Compound & Symmetry & System & Theory & Remark & Result \\
\hline
trigonal Zn$_{3}$Cd$_{2}$MgSe$_{6}$ & P3m1, no. 156 & neutral point defect $\mathrm{Va_{Se}}$ (site 2 of 6), 36-atom cell, from the pure elements & HSE06 hybrid DFT & doubtful: it includes the strain energy of another functional's geometry & formation energy 2.57 eV \\
orthorhombic Al$_{5}$Sb$_{3}$Se$_{3}$ & Pmm2, no. 25 & point defect $\mathrm{Si_{Al}}$ (next to 3 Sb and 1 Se), 1 in 20 & HSE06 hybrid DFT & - & calculated widest gap in the density of states around E$_{F}$ 1.461 eV; calculated energy gap between occupied and unoccupied states 0.000 eV \\
orthorhombic ordered Cd$_{0.5}$Hg$_{0.5}$S & Pna2$_{1}$, no. 33 & point defect $\mathrm{P_{S}}$ (site 2 of 2), 1 in 16 & MS0 & - & calculated widest gap in the density of states around E$_{F}$ 0.604 eV; calculated energy gap between occupied and unoccupied states 0.000 eV \\
Ag7Cu & Cmmm & - & GGA-PBEsol & - & lowest zone-centre optic mode frequency (negative when imaginary) 63.40 1/cm \\
Ti2WMoS8 & Pmm2 & neutral Mo-on-Ti antisite (site 1 of 2), 24-atom cell & DFT-LDA & - & density of electronic states g(E) within roughly 0.4 eV on either side of the Fermi level 0.539 states/eV per atom \\
tetragonal AgCdY$_{10}$ & I4/mmm, no. 139 & - & HSE06 hybrid DFT & - & density of electronic states g(E) within roughly 0.4 eV on either side of the Fermi level 1.231 states/eV per atom; Voigt–Reuss–Hill shear modulus 19.97 GPa; Young's modulus E in the Hill approximation 51.14 GPa; highest Γ-point phonon frequency of the simulation cell 147.7 1/cm; polycrystalline Poisson's ratio ν (Hill average) 0.281; longitudinal sound velocity v$_{l}$ (polycrystalline) 3.646 km/s \\
monoclinic KC$_{2}$N$_{2}$Br & C2/m, no. 12 & - & DSH & - & calculated VBM–CBM gap 9.24 eV \\
rhombohedral IrFe$_{3}$Sc$_{2}$ & R-3m, no. 166 & point defect $\mathrm{Mn_{Fe}}$, 1 in 12 & HSE06 hybrid DFT & - & density of electronic states g(E) within roughly 0.4 eV on either side of the Fermi level 0.302 states/eV per atom; spin polarisation of the electronic states near the Fermi level -17.49 %; net spin magnetic moment per cell 27.28 Bohr magnetons; largest atomic spin magnetic moment 3.378 Bohr magnetons \\
(001)-oriented tetragonal TiErGe surface & P4/nmm, no. 129 & 7.6 Å film & GGA-PBEsol & - & magnetic moment 0.95 μB per atom \\
rhombohedral In$_{3}$MgCa$_{3}$Sr & R3m, no. 160 & - & GGA-PBEsol & - & incompressibility 34 GPa \\
(110)-oriented tetragonal Mo$_{2}$Ti surface & I4/mmm, no. 139 & 8.8 Å film & GGA-PBEsol & - & density of electronic states g(E) within roughly 0.2 eV on either side of the Fermi level 0.950 states/eV per atom \\
tetragonal Sn$_{4}$CdSe$_{5}$ & I4/mmm, no. 139 & - & PET-OMat-S (machine-learned potential) & - & elastic stiffness c44 7.64 GPa; polycrystalline Poisson's ratio ν (Hill average) 0.310; longitudinal sound velocity v$_{l}$ (polycrystalline) 3.397 km/s; transverse sound velocity v$_{t}$ of the polycrystalline aggregate 1.782 km/s; Debye characteristic temperature from elastic data 197.5 K \\